{"compound": "CH₃CH₂OH on Ru(0001) with 1.3 hfac nm⁻² preadsorbed", "system": "1.59 nm² cell, hfac: hexafluoroacetylacetonate", "method": "RPBE//rev-vdW-DF2", "remark": "the same calculation in rev-vdW-DF2 missed its lab check on clean surfaces", "E_ads (negative if bound) [eV]": -0.33}
{"compound": "lone Co adatom on bare wurtzite ZnO(10-10)", "method": "transition-state theory on HSE06//r2SCAN+rVV10 with r2SCAN+rVV10's prefactor", "remark": "the same calculation in r2SCAN+rVV10 missed its lab check on barriers; functionals disagree on its spin", "single-path hopping rate in the most favourable direction at 25 °C [s⁻¹]": 15000, "single-path hopping rate in the most favourable direction at 100 °C [s⁻¹]": 700000, "single-path hopping rate in the most favourable direction at 250 °C [s⁻¹]": 5.8e+07, "single-path hopping rate in the most favourable direction at 400 °C [s⁻¹]": 6.7e+08}
{"compound": "amorphous InGaZnO_x (In/Ga/Zn molar ratio 3/2/1)", "system": "Ga atom (bonded to 4 O; 3.04 Å from the defect) at an O vacancy holding one H (charge +1; as H on metal; the missing O was bonded to 1 In and 2 Ga; nearest metals Ga at 1.7 Å, Ga at 2.1 Å, In at 2.5 Å, Ga at 3.0 Å and Zn at 3.6 Å)", "method": "r2SCAN meta-GGA", "remark": "not checked against measurements; a learned potential made the glass; without the cell's charged background, about 0.2 eV higher per unit of positive charge; with the core hole its sign may differ", "initial-state Ga 1s core-level shift (CLS) from the mean Ga binding energy in the defect-free film [eV]": 0.10, "initial-state Ga 1s core-level binding energy shift relative to the same atom in the defect-free structure [eV]": 0.14}
{"compound": "SiO₂ (amorphous, OH coverage 4.1 nm⁻²)", "system": "reaction O-H* + SiH3Cl → O-SiH3* + HCl (first ligand exchange), 1.45 nm² supercell", "method": "RPBE//r2SCAN+rVV10", "remark": "not checked against measurements; one patch of a glass that a learned potential made", "reactant Ead (negative for exothermic adsorption) [eV]": 0.07, "net energy change from isolated reactants to isolated products [eV]": 0.20, "ΔE from infinitely separated reactants to infinitely separated products for the best of the sites tested [eV]": 0.08, "ΔE_rxn from separated reactants to products still adsorbed on the surface [eV]": 0.15, "desorption energy of the gas-phase product [eV]": 0.05}
{"compound": "amorphous In-Ga oxide (In:Ga = 1:1)", "system": "O atom (neighbours In at 2.04 Å (which has 5 O), In at 2.05 Å (5 O), In at 2.22 Å (5 O); 2.55 Å from the defect) at an O vacancy holding one H (charge -1; as H on metal; the missing O was bonded to 3 In and 1 Ga; nearest metals In at 1.6 Å, Ga at 1.7 Å, In at 2.4 Å, In at 2.4 Å and Ga at 3.6 Å)", "method": "HSE06 ΔSCF on r2SCAN geometries", "remark": "not checked against measurements; a learned potential made the glass; metals trap two of the electrons, and in HSE06 such forms are almost never as stable as charge +1; without the cell's charged background, about 0.2 eV higher per unit of positive charge", "oxygen 1s core-level binding energy minus its mean value in the film without defects [eV]": -0.67}
{"compound": "normal spinel Al₂MgO₄", "system": "Pd_Mg center", "method": "DD-RSH-CAM", "remark": "less sure for a partly filled d or f shell; the host's gap may be too wide", "transition level ε(+1/0) measured from the VBM [eV]": 3.32, "donor ionization energy (+1/0) [eV]": 5.92, "acceptor ionization energy (0/-1) [eV]": 5.58, "transition level ε(0/-1) measured down from the CBM [eV]": 3.65, "transition level ε(-1/-2) measured from the VBM [eV]": 8.09, "transition level ε(-1/-2) measured down from the CBM [eV]": 1.15}
{"compound": "Mo(CO)₆ bound to hydroxylated monoclinic HfO₂(001), areal density of bridging OH 7.6/nm²", "system": "molecular adsorbate, areal density 0.95 nm⁻²", "method": "RPA@PBEsol//r2SCAN+rVV10", "remark": "not checked against measurements", "adsorption energy E_ads (negative = exothermic) [eV]": -0.54}
{"compound": "bare TiN(100)", "system": "C atom (bonded to 3 H and C) of intact adsorbed RuCpEt(CO)2, coverage 0.86 per nm²", "method": "PBEsol ΔSCF on r2SCAN+rVV10 geometries", "remark": "its lab check passed, but had no case like this; the hole is probably overscreened in this small cell", "C 1s core-level binding energy (CLBE, Fermi-level reference, aligned to one measured peak) [eV]": 285.41}
{"compound": "MgZnO2", "space_group": "Pmc21", "system": "Mn on Mg's site, an ordered alloy", "method": "DD-RSH-CAM", "remark": "this method missed its lab check on levels", "E_ZPL (electron capture, initial charge +1) [eV]": 3.34, "reorganization energy for electron capture by the q = +1 defect [eV]": 1.59, "average vibrational quantum for electron capture by a centre of charge +1 [meV]": 78, "Huang–Rhys factor S (lower bound, electron capture, q = +1)": 20.5, "classical electron capture barrier ΔEb (initial charge +1) [eV]": 0.48, "luminescence peak if a centre of charge +1 captures an electron radiatively [eV]": 1.75}
{"compound": "AbC CaB-stacked ZrSSe on ZrSe₂, with ZrSSe ordered Se-Zr-S from the bottom", "system": "stacking listed bottom to top, anions in uppercase, layers strained to a common in-plane lattice constant", "method": "rev-vdW-DF2", "remark": "not checked against measurements; sensitive to the choice of valence shells", "total energy referenced to the AbC AbC stacking order [meV per unit cell]": 92.49, "vertical distance between the nearest atomic planes of adjacent layers [Å]": 3.585}
{"compound": "CH₃C(O)CC(CH₃)O adsorbed on Mo(110) already carrying 11.4 O adatoms per square nanometre", "system": "surface cell area 1.75 nm²", "method": "rev-vdW-DF2", "remark": "this method missed its lab check on clean surfaces; the layer has a lower arrangement that the search missed", "formation energy referenced to gas-phase CH₄, H₂O and H₂ [eV]": 3.76}
{"compound": "hydroxylated α-Al2O3(0001), with 15.3 bridging OH per nm²", "system": "ordered monolayer of the silanetriol C6H7F9O3Si (O-H* + R-Si(OH)3 → O-Si(OH)2R* + H2O, R = 1H,1H,2H,2H-perfluorohexyl)", "method": "r2SCAN+rVV10 on rev-vdW-DF2 geometries", "remark": "not checked against measurements; the silanes aren't cross-linked; a small difference, which magnifies errors", "grafting energy per additional molecule between grafting densities of 2.56 and 3.41 nm⁻² (negative = favourable) [eV]": -1.1}
{"compound": "pseudomorphic Al0.25Ga0.75N on GaN(0001)", "system": "N atom (bonded to 4 Ga at 1.95 to 2.00 Å; 3.1 Å from the defect's centre; 6.2 Å into the GaN from the interface at the N face (000-1) of GaN) at an N vacancy (charge 0; spin moment 1 μB; 6.2 Å into the GaN from the interface at the N face (000-1) of GaN) in a stack", "method": "HSE06 ΔSCF", "remark": "atoms' shifts narrowly missed their lab check; one small model of the interface; the alloy is an ordered stand-in; the mean of any spin-split line", "N 1s core-level shift relative to the same atom in the defect-free structure [eV]": 0.00}
{"compound": "Si₀.₅Ge₀.₅(100)-(2×1):F (one F per dimer atom)", "system": "etch step F2(g) → F (on a further Ge and a further Ge) + F (on the site's neighbour Ge), with the surface's Ge-Ge parted (the first reaction of F2 near the Si-Ge back bond of (*Ge)(*GeF)(*Si)SiF), near the site: one Ge that starts bonded to Si at 2.39, Ge at 2.44, Ge at 2.44 and Ge at 2.45 Å, 1.22 nm² cell", "method": "transition-state theory on HSE06-D3(BJ)//r2SCAN+rVV10", "remark": "r2SCAN+rVV10 missed its lab check on barriers; another bond may react more easily; one random arrangement of the alloy", "decadic logarithm of the barrier-crossing frequency per vacant site in s⁻¹ from the gas at 1 Torr and 25 °C": 1.6, "decadic logarithm of the barrier-crossing frequency per vacant site in s⁻¹ from the gas at 1 Torr and 250 °C": 2.3, "decadic logarithm of the barrier-crossing frequency per vacant site in s⁻¹ from the gas at 1 Torr and 600 °C": 2.8}
{"compound": "Ir", "space_group": "Fm-3m", "system": "cleavage through a sheet of As on Ir sites in the (111) plane, 3.91 As per nm² or 1 per 4 primitive cells of the plane, neutral cell, cut between atomic planes 2.22 Å apart", "method": "r2SCAN meta-GGA", "rigid-body separation energy E_sep at a crack opening of 0.25 Å [J/m^2]": 0.446, "rigid-body separation energy E_sep at a crack opening of 0.45 Å [J/m^2]": 1.091, "rigid-body separation energy E_sep at a crack opening of 0.65 Å [J/m^2]": 1.740, "rigid-body separation energy E_sep at a crack opening of 0.9 Å [J/m^2]": 2.431, "rigid-body separation energy E_sep at a crack opening of 1.4 Å [J/m^2]": 3.340, "rigid-body separation energy E_sep at a crack opening of 2.2 Å [J/m^2]": 3.934}
{"compound": "a-GaZnO (Ga:Zn = 1:2)", "system": "Ga atom (neighbours O at 1.83, 1.86, 2.00 and 2.19 Å; H at 1.67 Å; nearest metal Ga at 2.96 Å; 1.67 Å from the defect) at an O vacancy holding one H (charge 0; as H on metal; the missing O was bonded to 2 Ga and 1 Zn; nearest metals Zn at 1.7 Å, Ga at 2.1 Å, Ga at 2.1 Å, Ga at 3.4 Å and Zn at 3.4 Å)", "method": "LAK on r2SCAN geometries", "remark": "a learned potential made the glass; it may ionize in a larger cell; this form is never the stable one in HSE06", "l = 0 component of the spin population in the atom's PAW augmentation sphere [electrons]": 0.020, "α minus β p-electron population in the atom's PAW sphere [electrons]": 0.028, "d spin density integrated over the atom's PAW sphere [electrons]": 0.004}
{"compound": "amorphous InGaZnO_x (In/Ga/Zn molar ratio 1/4/1)", "system": "O atom (bonded to 1 In and 2 Ga; 3.99 Å from the defect) at an O vacancy holding two H (charge +2; as one H on metal and a hydroxyl; the missing O was bonded to 3 Ga; nearest metals Ga at 1.5 Å, Zn at 2.9 Å, Ga at 3.0 Å, Ga at 3.0 Å and Ga at 3.0 Å)", "method": "LAK on r2SCAN geometries", "remark": "such values missed their lab check; a learned potential made the glass; includes a lasting rearrangement of the glass; the sign means little, as η is near 1", "C_Q (e²qQ/h) of ¹⁷O [MHz]": 5.15}
{"compound": "hydroxylated monoclinic ZrO2(-111), with 4.5 bridging OH per nm²", "system": "F atom (bonded to Cl; accepting an H bond from O) of intact adsorbed ClF3, coverage 0.75 per nm²", "method": "HSE06 ΔSCF on r2SCAN+rVV10 geometries", "remark": "not checked against measurements; at best metastable, as a reacted form is lower; less sure, as electrons probably drifted into a level that the hole pulls down", "F 1s XPS chemical shift with respect to the F atom of gas-phase ClF₃ that is bound to Cl and lies 1.71 Å from its non-hydrogen neighbour [eV]": -2.20}
{"compound": "anatase (TiO₂)", "system": "Co_Ti center, μ_tot(q = +2) = 3 μB, μ_tot(q = +1) = 2 μB, q = +2 in a metastable atomic configuration", "method": "r2SCAN meta-GGA", "remark": "the same atoms are lower as another defect; such energies were too low in their lab check", "vertical luminescence energy for conduction-band electron capture, initial defect charge +2 [eV]": 1.73}
{"compound": "amorphous Ga-Zn oxide (Ga:Zn = 5:1)", "system": "O atom (bonded to 3 Ga; 3.41 Å from the defect) at an O vacancy (charge 0; the missing O was bonded to 2 Ga and 1 Zn; nearest metals Ga at 1.6 Å, Ga at 1.6 Å, Zn at 2.3 Å, Ga at 2.9 Å and Ga at 3.2 Å)", "method": "r2SCAN meta-GGA", "remark": "not checked against measurements; a learned potential made the glass; with the core hole its sign may differ", "initial-state O 1s core-level shift (CLS) from the mean O binding energy in the defect-free film [eV]": -0.27, "initial-state O 1s core-level binding energy shift relative to the same atom in the defect-free structure [eV]": 0.06}
{"compound": "the third transition state in the aqueous cleavage of the Si-N bond of SiCl(OH)2-NHSiH3 (a cluster model of nitride with leftover Cl) by water (helped by NH3)", "system": "3 further explicit waters, etchant at 1 mol/L, associative path; at this point: Si-N breaks and H transfer", "method": "ωB97M-V/SMD//B3LYP-D4", "Wiberg bond order (WBO) of the silicon–nitrogen bond to the leaving group": 0.19, "net atomic charge of the silicon centre from intrinsic atomic orbitals [e]": 1.75, "IAO charge q(N) of the leaving atom [e]": -0.98}
{"compound": "amorphous InGaZnO_x (In/Ga/Zn molar ratio 1/3/6)", "system": "O atom (bonded to 2 In and 2 Zn; 3.58 Å from the defect) at interstitial H (charge -1; as a hydroxyl; nearest metals Ga at 2.3 Å, Zn at 2.3 Å, Zn at 2.6 Å, Zn at 2.7 Å and Zn at 2.8 Å)", "method": "LAK on r2SCAN geometries", "remark": "such values missed their lab check; a learned potential made the glass; metals trap two of the electrons, and in HSE06 such forms are almost never as stable as charge +1", "C_Q (e²qQ/h) of ¹⁷O [MHz]": -2.12}
{"compound": "diamond-cubic Ge", "space_group": "Fd-3m", "system": "Pd on Ge's site, net spin 1 μB at charge -1 and 0 μB at charge -2", "method": "HISS", "remark": "the spin is unsure; the carrier changes its orbital on the way; from an extrapolated curve; such barriers missed their lab check, and real ones can be far lower", "classical hole trapping barrier from configuration-coordinate potential energy curves, defect charge -2 before capture [eV]": 0.61}
{"compound": "Bi₃SbTe₆", "space_group": "#166", "system": "Moᵢ center, ordered alloy, chemical potentials referenced to the elemental phases", "method": "rev-vdW-DF2 with HSE06 band edges", "remark": "a lower state may be missing; not checked against measurements", "E_form (EF at midgap) [eV]": 2.12, "favoured charge state with the Fermi energy at the middle of the band gap [e]": 2}